Relaxed structures from a DFT study of the gas-phase oxidative addition Co(CO)3 + CH4 → CoH(CH3)(CO)3

They can include metastable forms and fragments. Learned potentials proposed many of the starting structures.

A free molecule (4 C, 1 Co, 4 H and 3 O atoms, doublet), relaxed in ωB97X-D3(BJ):
12
pbc="F F F"
Co 0.116 -0.177 -0.42
C -1.146 -0.16 1.123
H -1.923 0.612 1.056
H -0.633 -0.053 2.092
H -1.648 -1.144 1.108
C 0.602 -0.556 -2.144
O 0.823 -0.77 -3.238
C 0.621 1.64 -0.312
O 0.729 2.76 -0.171
C 1.427 -0.947 0.635
O 2.199 -1.405 1.329
H -1.166 0.2 -1.057

The reactants' complex (4 C, 1 Co, 4 H and 3 O atoms, doublet), relaxed in ωB97X-D3(BJ):
12
pbc="F F F"
Co -0.188 -0.277 -0.419
C 0.307 0.436 -2.014
O 0.57 0.785 -3.07
C 0.665 -1.909 -0.51
O 1.177 -2.925 -0.588
C -1.905 -0.824 -0.19
O -2.972 -1.232 -0.149
C 0.464 1.188 1.381
H 1.308 1.888 1.332
H -0.317 1.538 0.677
H 0.031 1.163 2.389
H 0.86 0.169 1.161
